According to HSE, N-decorated O vacancy near the interface of amorphous HfO2 on amorphous InGaZn4O7 (0.9 Å into the amorphous InGaZn4O7 from interface 2) (remark: one site in one model; this method missed its lab check) has an isotropic N-14 hyperfine coupling of the atom with the most spin (charge state +2) of 40.9 MHz.

According to r²SCAN, a Zn-for-Sn substitution neighboring a Ta-for-Sn substitution in rutile SnO2 (charge -1) (remark: such values missed their lab check, which had only other elements) has an initial-state Sn 3d binding-energy shift from the perfect crystal (mean over 2 atoms 4.5 Å from the defect's centre) of -0.42 eV, an initial-state Sn 3d binding-energy shift from the perfect crystal (one atom 4.7 Å from the defect's centre) of -0.66 eV and an initial-state Sn 3d binding-energy shift from the perfect crystal (one atom 4.9 Å from the defect's centre) of -0.20 eV.

According to r²SCAN, a-Ga2O3:H_i (charge +1, as a hydroxyl whose O is bonded to Ga at 1.94 Å, Ga at 1.97 Å, with the next O 2.74 Å from H) (remark: a learned potential made the glass; this method's wavenumbers just missed their lab check) has a harmonic O-H stretch wavenumber of 3713 cm-1, a O-H bond length of 0.968 Å and a Bader charge of H of 0.60 e.

At the transition-state theory on optB88-vdW//r2SCAN+rVV10 level, bis(ethylcyclopentadienyl)ruthenium adsorbed on a full inhibitor layer of butylamine (bound by BuNH2 → C4H10N* + ½ H2; 6.1 per nm²) on bare (111) face of copper (1.48 nm² cell, gas at 10 Pa) (remark: not checked against measurements; with estimated vibrations) shows a log10 of the equilibrium fractional coverage by the intact molecule, ignoring reactions (250 °C) of -9.9.

At the DD-PBE0 on HSE06 geometries level, F at an interstitial site neighboring a substitutional C impurity in diamond cubic Si (charge 0, spin 1/2, about Cs symmetry, nucleus: Si with 1 F at 1.75 Å and 3 Si at 2.33 Å, 3.54 Å from the atom with the most spin) (remark: this charge is never the stable one; probably depends on the cell's size) shows a net spin on the atom (in its Voronoi cell) of 0.009 electrons.

According to LAK on r2SCAN geometries, an O atom (bonded to 1 In and 2 Ga; 3.41 Å from the defect) at interstitial H (charge +1; as a hydroxyl; nearest metals Ga at 2.4 Å, Zn at 2.6 Å, Ga at 2.6 Å, In at 2.7 Å and In at 2.7 Å) in a-InGaZnO4 cooled at a rate of 270 × 10¹² K/s (remark: such values missed their lab check; a learned potential made the glass) has a quadrupole coupling C_Q of ¹⁷O of 5.51 MHz.

According to r2SCAN ΔSCF on r2SCAN+rVV10 geometries, a C atom (bonded to 3 H and Al, and to Al of the surface; one of 3 alike) of intact adsorbed AlMe3 on bare (0001) surface of α-Al2O3 (coverage 0.73 per nm²) (remark: not checked against measurements; at best metastable, as a reacted form is lower) has a core-level C 1s binding-energy shift (relative to C bonded to 3 H and Al in gaseous AlMe3) of 0.13 eV, an initial-state part of the C 1s shift (relative to C bonded to 3 H and Al in gaseous AlMe3) of 1.17 eV and a final-state (screening) part of the C 1s shift (relative to C bonded to 3 H and Al in gaseous AlMe3) of -1.04 eV.

According to HSE06 on r2SCAN geometries, an O atom (bonded to 1 In and 3 Zn; 3.90 Å from the defect) at interstitial H (charge -1; as a hydroxyl; nearest metals Zn at 2.4 Å, Zn at 2.5 Å, Ga at 2.5 Å, Ga at 2.8 Å and In at 3.2 Å) in amorphous In-Ga-Zn oxide (In:Ga:Zn = 1:1:4) (remark: such values missed their lab check; a learned potential made the glass; it may ionize in a larger cell; metals trap two of the electrons, and in HSE06 such forms are almost never as stable as charge +1; includes a lasting rearrangement of the glass) has a quadrupole coupling C_Q of ¹⁷O of -3.47 MHz.

At the ωB97M-V/SMD//B3LYP-D4 level, the aqueous reaction HF + GeF3(SiH3) → GeF4 + SiH4 (undissociated molecules at 1 mol/L in pure water, no explicit solvent) (remark: checked against only a few measurements; the continuum hydrates HF too weakly) shows a Gibbs energy of reaction at 25 °C of 9.3 kJ/mol and an electronic energy of reaction of 17.5 kJ/mol.

According to HSE06 on r2SCAN geometries, InP (F-43m) with Mg replacing 3.12% of the In atoms (6.1×10²⁰ cm⁻³) (periodic array of neutral dopants, at the undoped r2SCAN+rVV10 lattice, no spin-orbit coupling) (remark: not checked against measurements) has a Fermi level below the valence band edge (undoped host with as many holes in jellium) of 0.185 eV.

At the ωB97M-V//ωB97X-D3(BJ) level, the gas-phase oxygen transfer Ir(MeCp) + N2O → IrO(MeCp) + N2 (remark: this method missed its lab check on transition metals' reaction enthalpies; strong spin-orbit coupling is left out) shows a reaction enthalpy at 298 K of -479.8 kJ/mol, a Gibbs energy of reaction at 100 °C and 1 bar of -470.6 kJ/mol, a Gibbs energy of reaction at 200 °C and 1 bar of -468.2 kJ/mol, a Gibbs energy of reaction at 300 °C and 1 bar of -465.8 kJ/mol and a Gibbs energy of reaction at 400 °C and 1 bar of -463.3 kJ/mol.

According to PBE0-D3(BJ) on r2SCAN+rVV10 geometries, one CO molecule in OSG network (SiCOH) of composition Si30C10O55H30 with a third as many CH3 groups as silicon atoms (remark: not checked against measurements; the glass is a bond-switching model; in some cells a lower site may be missing) has a solution energy at the lowest site (from the free gas, negative if bound, median over 5 cells) of -0.27 eV.

At the r²SCAN level, Si on In's site at the In core of the 30° Shockley partial in InP [F-43m, #216] (Burgers vector 1/6⟨112⟩, line along ⟨110⟩, glide plane (111), core structure: glide set, with its core atoms paired along the line, one defect per 16.7 Å of line) shows a distance from Si to its nearest atom (at the core, charge +1) of 2.28 Å, a Löwdin charge of Si (at the core, charge +1) of 0.27 e, a distance of its best site from the core's centre (charge +1) of 0.8 Å and an excess Voronoi volume of its best site in the clean core (charge +1) of 5.0 %.

According to ωB97M-V//ωB97X-D3(BJ), gaseous Mo(CO)(PH3) (name: carbonyl(phosphine)molybdenum) has a Mo 4d share of the extra electron's orbital in the rearranged anion of 72 %, a O 2p share of the extra electron's orbital in the rearranged anion of 15 %, a C 2p share of the extra electron's orbital in the rearranged anion of 11 % and a root-mean-square radius of the extra electron's orbital in the rearranged anion of 1.6 Å.

According to r2SCAN+rVV10, the reaction GeH4(g) → GeH3* + H* (dissociative adsorption) at the two atoms of one dimer (bare Ge and bare Ge) on clean Si0.5Ge0.5(001)-(2×1) surface, pseudomorphically strained to Si (−2.0% strain) (2.36 nm² cell) (remark: one random arrangement of the alloy) has a Ge-Ge distance at the transition state (a bond that the reaction forms) of 2.88 Å, a H-Ge distance at the transition state (a bond that the reaction forms) of 1.64 Å, a Ge-H distance at the transition state (a bond that the reaction breaks) of 1.90 Å and a lower bound on the transition state's imaginary frequency of 351 cm-1.

According to RPBE ΔSCF on r2SCAN+rVV10 geometries, an I atom (bonded to 3 Ru of the surface; one of 4 alike) of reacted SiI4 (split into Si (on Ru) and 4 × I (on Ru)) on adsorbate-free Ru (0001) facet (coverage 0.99 per nm²) (remark: not checked against measurements; other products may be lower) has a core-level I 3d5/2 binding-energy shift (relative to I bonded to Si in gaseous SiI4, after adding the adsorbate-free surface's work function) of -1.62 eV.